Calculations on CdZn4S4Se in R3m with PBEsol yield a formation energy per atom of -0.7 eV per atom.

With HSE06, we obtain for Hg1 La1 Si1 in I4$_{1}$md a formation energy per atom of -0.6 eV per atom.